Computed values

With harmonic transition-state theory on r²SCAN+rVV10//rev-vdW-DF2, we obtain for CH2CH* dissociation to C2H2* + H* at the (100) surface of rhodium (remark: the same calculation in rev-vdW-DF2 missed its lab check on barriers) a log10 of the forward rate constant in s⁻¹ at 200 °C of 12.8, a log10 of the forward rate constant in s⁻¹ at 300 °C of 12.9, a log10 of the forward rate constant in s⁻¹ at 400 °C of 12.9 and a log10 of the site-normalized backward rate constant in s⁻¹ at unit coverages, 300 °C of 6.2.

Calculations on the reaction Co(Me-amd)2* → Co(Me-amd)* + Me-amd* on Si-terminated CoSi2(111) precovered with 2.0 Me-amd per nm² (1.49 nm² cell, Me-amd: N,N'-dimethylacetamidinate) with harmonic transition-state theory on rev-vdW-DF2 (remark: this method missed its lab check on clean surfaces' barriers; the layer rearranges into a higher form than its reference, and a lower one may exist; no saddle was found on the path; may be too fast, as any rise to the separated fragments isn't counted) yield a log10 of the forward rate constant in s⁻¹ at 200 °C of 11.7, a log10 of the forward rate constant in s⁻¹ at 300 °C of 12.0, a log10 of the forward rate constant in s⁻¹ at 400 °C of 12.1 and a log10(sr) at 300 °C, with sr the reactive sticking coefficient without blocking by the layer of 0.0.

Calculations on the reaction Mo(PhMe)2* + O* → Mo(PhMe)* + cyclo[C(CH3)(O)CHCHCHCHCH]* on Mo(110) precovered with 9.1 O per nm² (in-plane cell area 1.75 nm²) with harmonic transition-state theory on RPBE//rev-vdW-DF2 (remark: includes a transfer of charge that depends on the cell, and is probably overstated; the path may rise further; only an estimate, as no saddle converged; may be too fast, as any rise to the separated fragments isn't counted) yield a log10(kf/s⁻¹) at 200 °C, per site at unit coverages of -22.8, a log10(kf/s⁻¹) at 300 °C, per site at unit coverages of -16.7 and a log10(kf/s⁻¹) at 400 °C, per site at unit coverages of -12.4.

With harmonic transition-state theory on rev-vdW-DF2, we obtain for Cl transfer to the surface (Al(CH3)2Cl* → Al(CH3)2* + Cl*) on the Al-terminated Al3Ti(110) slab with a preadsorbed Br layer of 8.6 atoms nm⁻² (in-plane cell area 1.4 nm²) (remark: this method missed its lab check on clean surfaces' barriers; the surface itself rearranges; the layer rearranges into a lower form than its reference; the layer has a lower arrangement that the search missed; counts from the reactant's rearranged layer; the top may be too high, as its layer is in a higher form than the reactant's; may include a further rebuilding of the surface; may be too fast, as any rise to the separated fragments isn't counted) a log10 of the forward rate constant in s⁻¹ at 200 °C of -3.5, a log10 of the forward rate constant in s⁻¹ at 300 °C of -0.9 and a log10 of the forward rate constant in s⁻¹ at 400 °C of 0.9.

With harmonic transition-state theory on RPBE//rev-vdW-DF2, we obtain for the reaction Ni(CH2CHCH2)(Cp)* → Ni(CH2CHCH)(Cp)* + H* on Ni-terminated δ-Ni2Si(100) (axes b < a < c) precovered with 2.9 N(CH3)2 per nm² (in-plane cell area 1.05 nm²) (remark: the layer rearranges into a higher form than its reference, and a lower one may exist; an adsorbate's ring lies on the surface, and has nearly left its metal; the surface itself rearranges; may be too fast, as any rise to the separated fragments isn't counted; the reactant is unbound in this method, so this means little) a log10 of the forward rate constant in s⁻¹ at 200 °C of 6.3, a log10 of the forward rate constant in s⁻¹ at 300 °C of 7.5 and a log10 of the forward rate constant in s⁻¹ at 400 °C of 8.4.

With harmonic transition-state theory on r²SCAN+rVV10//rev-vdW-DF2, we obtain for AlHI(ads) → AlH(ads) + I(ads) on Al/Cu-terminated θ-CuAl2(101) (remark: the same calculation in rev-vdW-DF2 missed its lab check on barriers) a log10 of the forward rate constant in s⁻¹ at 200 °C of 10.3, a log10 of the forward rate constant in s⁻¹ at 300 °C of 10.6, a log10 of the forward rate constant in s⁻¹ at 400 °C of 10.8 and a log10 of the site-normalized backward rate constant in s⁻¹ at unit coverages, 300 °C of 8.1.

With harmonic transition-state theory on rev-vdW-DF2, we obtain for the reaction Al(CH3CH(CH2)CH3)I* → Al(CH3CH(CH2)CH3)* + I* on Al/Cu-terminated η2-CuAl(001) (axes b < c < a) (remark: this method missed its lab check on barriers) a log10 of the forward rate constant in s⁻¹ at 200 °C of 10.5, a log10 of the forward rate constant in s⁻¹ at 300 °C of 10.8, a log10 of the forward rate constant in s⁻¹ at 400 °C of 11.0 and a log10 of the site-normalized backward rate constant in s⁻¹ at unit coverages, 300 °C of 10.1.

Calculations on the reaction Ni(Me-amd)* → Ni* + Me-amd* on Ni/Si-terminated NiSi(010) (axes b < a < c) (Me-amd: N,N'-dimethylacetamidinate) with harmonic transition-state theory on RPBE//rev-vdW-DF2 (remark: the barrier may be too low, as DFT didn't follow the whole path) yield a log10 of the forward rate constant in s⁻¹ at 200 °C of 9.2, a log10 of the forward rate constant in s⁻¹ at 300 °C of 9.9, a log10 of the forward rate constant in s⁻¹ at 400 °C of 10.4 and a log10 of the site-normalized backward rate constant in s⁻¹ at unit coverages, 300 °C of 7.1.

With harmonic transition-state theory on optB88-vdW//rev-vdW-DF2, we obtain for Al(CH3)3* + NiCl2* → Al(CH3)3Cl* + NiCl* on Ni(111) (remark: the same calculation in rev-vdW-DF2 missed its lab check on barriers; only an estimate, as no saddle converged) a log10(kf/s⁻¹) at 200 °C, per site at unit coverages of 6.7, a log10(kf/s⁻¹) at 300 °C, per site at unit coverages of 7.5 and a log10(kf/s⁻¹) at 400 °C, per site at unit coverages of 8.1.

Calculations on dissociation of adsorbed cyclo[C(CH3)(SiH3)CHCHCHCH] into adsorbed MeCp and adsorbed SiH3 on Si-terminated ZrSi2(021), with axes c < a < b with harmonic transition-state theory on r²SCAN+rVV10//rev-vdW-DF2 (remark: the same calculation in rev-vdW-DF2 missed its lab check on barriers) yield a log10 of the forward rate constant in s⁻¹ at 200 °C of 6.9, a log10 of the forward rate constant in s⁻¹ at 300 °C of 8.0, a log10 of the forward rate constant in s⁻¹ at 400 °C of 8.8, a log10 of the site-normalized backward rate constant in s⁻¹ at unit coverages, 300 °C of -3.4 and a log10 of the reaction probability per gas-surface collision at 300 °C of 0.0.

With harmonic transition-state theory on RPBE//rev-vdW-DF2, we obtain for the reaction TiI4* + Si* → TiI3* + SiI* on Si/Ti-terminated Ti5Si3(0001) (remark: the program warned about an electronic state; only an estimate, as no saddle converged) a log10(kf/s⁻¹) at 200 °C, per site at unit coverages of 7.7, a log10(kf/s⁻¹) at 300 °C, per site at unit coverages of 8.5, a log10(kf/s⁻¹) at 400 °C, per site at unit coverages of 9.1 and a log10 of the site-normalized backward rate constant in s⁻¹ at unit coverages, 300 °C of -2.2.

With harmonic transition-state theory on rev-vdW-DF2, we obtain for the reaction AlCl3* → AlCl2* + Cl* on Al-terminated γ-TiAl(110) precovered with 3.7 CH3CH(CH3)O per nm² (1.37 nm² cell) (remark: this method missed its lab check on clean surfaces' barriers; the layer rearranges into a higher form than its reference, and a lower one may exist; an adsorbed state may be short-lived; the search may have missed a lower arrangement of the layer; no saddle, as the path falls straight to the products; may be too fast, as any rise to the separated fragments isn't counted) a log10 of the forward rate constant in s⁻¹ at 200 °C of 11.9, a log10 of the forward rate constant in s⁻¹ at 300 °C of 12.0 and a log10 of the forward rate constant in s⁻¹ at 400 °C of 12.1.

Calculations on the reaction HI* → H* + I* on Ru(0001) precovered with 1.3 dmpd per nm² (1.59 nm² cell, dmpd: 2,4-dimethylpentadienyl) with harmonic transition-state theory on rev-vdW-DF2 (remark: this method missed its lab check on clean surfaces' barriers; an adsorbed state may be short-lived; the saddle is mainly another motion than the bond's breaking) yield a log10 of the forward rate constant in s⁻¹ at 200 °C of 10.4, a log10 of the forward rate constant in s⁻¹ at 300 °C of 10.8 and a log10 of the forward rate constant in s⁻¹ at 400 °C of 11.1.

With harmonic transition-state theory on r²SCAN+rVV10//rev-vdW-DF2, we obtain for CH2CCH2O* dissociation to CHCCH2O* + H* at the (0001) surface of cobalt (remark: the same calculation in rev-vdW-DF2 missed its lab check on barriers) a log10 of the forward rate constant in s⁻¹ at 200 °C of 9.6, a log10 of the forward rate constant in s⁻¹ at 300 °C of 10.1, a log10 of the forward rate constant in s⁻¹ at 400 °C of 10.6 and a log10 of the site-normalized backward rate constant in s⁻¹ at unit coverages, 300 °C of 2.7.

With harmonic transition-state theory on optB88-vdW//rev-vdW-DF2, we obtain for the dissociation of adsorbed SiH2I2 into adsorbed SiH2I and adsorbed I on the Si-terminated (011) surface of IrSi (b < a < c setting) precovered with 19.1 Ir per nm² (in-plane cell area 1.57 nm²) (remark: the same calculation in rev-vdW-DF2 missed its lab check on clean surfaces' barriers; it may split as it lands; the surface itself rearranges; the saddle is mainly another motion than the bond's breaking) a log10 of the forward rate constant in s⁻¹ at 200 °C of 9.0, a log10 of the forward rate constant in s⁻¹ at 300 °C of 9.6 and a log10 of the forward rate constant in s⁻¹ at 400 °C of 10.1.

With harmonic transition-state theory on optB88-vdW//rev-vdW-DF2, we obtain for *CH2 → *CH + *H on Ni2Al3(10-11) (Al-terminated) (remark: the same calculation in rev-vdW-DF2 missed its lab check on barriers) a log10 of the forward rate constant in s⁻¹ at 200 °C of 1.0, a log10 of the forward rate constant in s⁻¹ at 300 °C of 3.1, a log10 of the forward rate constant in s⁻¹ at 400 °C of 4.6 and a log10 of the site-normalized backward rate constant in s⁻¹ at unit coverages, 300 °C of -3.2.

Calculations on *CH3C(CH2)OH → *CH3C(CH)OH + *H on NiAl(100) (Al-terminated) with harmonic transition-state theory on rev-vdW-DF2 (remark: this method missed its lab check on barriers; further bonds break past the saddle) yield a log10 of the forward rate constant in s⁻¹ at 200 °C of -1.0, a log10 of the forward rate constant in s⁻¹ at 300 °C of 1.4, a log10 of the forward rate constant in s⁻¹ at 400 °C of 3.2, a log10 of the site-normalized backward rate constant in s⁻¹ at unit coverages, 300 °C of 3.4 and a log10 of the reaction probability per gas-surface collision at 300 °C of 0.0.

Calculations on AlCpCl2* → AlCpCl* + Cl* on the Al/Co-terminated CoAl(110) surface with harmonic transition-state theory on RPBE//rev-vdW-DF2 (remark: an adsorbate's ring lies on the surface, and has nearly left its metal) yield a log10 of the forward rate constant in s⁻¹ at 200 °C of 11.3, a log10 of the forward rate constant in s⁻¹ at 300 °C of 11.6, a log10 of the forward rate constant in s⁻¹ at 400 °C of 11.7 and a log10 of the site-normalized backward rate constant in s⁻¹ at unit coverages, 300 °C of 10.1.

With harmonic transition-state theory on rev-vdW-DF2, we obtain for the reaction H2* → 2 H* on Si-terminated PtSi(011) (axes b < a < c) precovered with 15.8 Si per nm² (1.58 nm² cell) (remark: this method missed its lab check on clean surfaces' barriers; the search may have missed a lower arrangement of the layer) a log10 of the forward rate constant in s⁻¹ at 200 °C of 2.7, a log10 of the forward rate constant in s⁻¹ at 300 °C of 3.8, a log10 of the forward rate constant in s⁻¹ at 400 °C of 4.6 and a log10 of the reaction probability per gas-surface collision at 300 °C of -7.2.

With harmonic transition-state theory on RPBE//rev-vdW-DF2, we obtain for the dissociation step *WO(C6H6) → *WO + *C6H6 on the (110) facet of W (remark: an adsorbate's ring lies on the surface, and has nearly left its metal) a log10 of the forward rate constant in s⁻¹ at 200 °C of 4.9, a log10 of the forward rate constant in s⁻¹ at 300 °C of 6.4 and a log10 of the forward rate constant in s⁻¹ at 400 °C of 7.5.

Calculations on dissociation of adsorbed CH4 into CH3* and H* on the Al/Ir-terminated (110) surface of IrAl at a CH3 precoverage of 7.8 nm⁻² (in-plane cell area 1.02 nm²) with harmonic transition-state theory on optB88-vdW//rev-vdW-DF2 (remark: the same calculation in rev-vdW-DF2 missed its lab check on clean surfaces' barriers; the barrier may be too high, as the path starts above the reactants' lowest state) yield a log10 of the forward rate constant in s⁻¹ at 200 °C of -11.9, a log10 of the forward rate constant in s⁻¹ at 300 °C of -8.2, a log10 of the forward rate constant in s⁻¹ at 400 °C of -5.6, a log10 of the site-normalized backward rate constant in s⁻¹ at unit coverages, 300 °C of 8.2 and a log10(sr) at 300 °C, with sr the reactive sticking coefficient without blocking by the layer of -19.4.

With harmonic transition-state theory on optB88-vdW//rev-vdW-DF2, we obtain for the reaction Ir(EtCp)(chd)* + O* → Ir(cyclo[C(CHCH3)CHCHCHCH])(chd)* + OH* on Ir(211) precovered with 7.7 O per nm² (1.82 nm² cell, chd: 1,3-cyclohexadiene) (remark: the same calculation in rev-vdW-DF2 missed its lab check on clean surfaces' barriers; an adsorbate's ring lies on the surface, and has nearly left its metal; may be too fast, as any rise to the separated fragments isn't counted) a log10(kf/s⁻¹) at 200 °C, per site at unit coverages of -1.5, a log10(kf/s⁻¹) at 300 °C, per site at unit coverages of 1.1 and a log10(kf/s⁻¹) at 400 °C, per site at unit coverages of 2.9.

With harmonic transition-state theory on rev-vdW-DF2, we obtain for the reaction HfCp2* + H* → Hf(Cp)* + CpH* on Hf/N-terminated HfN(100) (remark: this method missed its lab check on barriers; only an estimate, as no saddle converged) a log10(kf/s⁻¹) at 200 °C, per site at unit coverages of -15.9, a log10(kf/s⁻¹) at 300 °C, per site at unit coverages of -10.8, a log10(kf/s⁻¹) at 400 °C, per site at unit coverages of -7.1 and a log10 of the site-normalized backward rate constant in s⁻¹ at unit coverages, 300 °C of -2.0.

With harmonic transition-state theory on RPBE//rev-vdW-DF2, we obtain for the reaction Sc(Me-amd)Cp2* → Sc(cyclo[CCHCHCHCH])(Me-amd)(Cp)* + H* on Sc/Si-terminated ScSi(010) (axes c < a < b) (Me-amd: N,N'-dimethylacetamidinate) (remark: an adsorbate's ring lies on the surface, and has nearly left its metal) a log10 of the forward rate constant in s⁻¹ at 200 °C of 4.9, a log10 of the forward rate constant in s⁻¹ at 300 °C of 6.4, a log10 of the forward rate constant in s⁻¹ at 400 °C of 7.5 and a log10 of the site-normalized backward rate constant in s⁻¹ at unit coverages, 300 °C of 2.2.